According to DFT-LDA, C7H6P2 (P21) (remark: doubtful) has a directional harmonic mean hole mass ⟨1/mh*⟩⁻¹ of 5.053 m_0.
According to TASK, Mg2YSbO6 (R3, rhombohedral) (applied [0001]–[1-100] shear of +2.4%) (remark: doubtful) has a directional harmonic mean hole mass ⟨1/mh*⟩⁻¹ of 4.803 m_0.
According to r²SCAN, AgCd2GaS4 (Pmn21) has a directional harmonic mean hole mass ⟨1/mh*⟩⁻¹ of 0.519 m_0.
At the GGA-PBEsol level, C5RuSe5 (C2/c, monoclinic) (at a pressure of 2 GPa) shows a directional harmonic mean hole mass ⟨1/mh*⟩⁻¹ of 0.919 m_0.
At the BEEF-vdW level, SrTa2O6 (C2/m) (+1.5% biaxial strain in the (100) plane) (remark: doubtful) shows a directional harmonic mean hole mass ⟨1/mh*⟩⁻¹ of 1.459 m_0.
According to GGA-PBEsol, the barium strontium mercury oxide Ba2SrHgO4 (P2/m, monoclinic) (remark: doubtful) has a directional harmonic mean hole mass ⟨1/mh*⟩⁻¹ of 0.913 m_0.
At the r²SCAN level, Zn3STe2 (P3m1, trigonal) (+1% uniaxial deformation along [1-100]) shows a directional harmonic mean hole mass ⟨1/mh*⟩⁻¹ of 0.320 m_0.
According to GGA-PBEsol, Cu2ZnSiO4 (C2/m, monoclinic) (remark: doubtful) has a directional harmonic mean hole mass ⟨1/mh*⟩⁻¹ of 2.051 m_0.
According to HLE17, H5NCl2 (Imm2, orthorhombic) (remark: doubtful) has a directional harmonic mean hole mass ⟨1/mh*⟩⁻¹ of 5.294 m_0.
At the PBEsol+D3(BJ) level, I2Br (C2, monoclinic) (+1% uniaxial deformation along [100], cell otherwise fixed) (remark: doubtful) shows a directional harmonic mean hole mass ⟨1/mh*⟩⁻¹ of 0.981 m_0.
At the rVV10 level, AgH4C2N3Te2 (P2_1/c, monoclinic) shows a directional harmonic mean hole mass ⟨1/mh*⟩⁻¹ of 1.367 m_0.
According to r²SCAN, Al6BAs7 (R3m, rhombohedral) (under biaxial strain of +0.75% in the (0001) plane) has a directional harmonic mean hole mass ⟨1/mh*⟩⁻¹ of 0.219 m_0, an E_strained − E_unstrained of 1.310 meV/atom and a mean in-plane stress (negative in compression) of 1.270 GPa.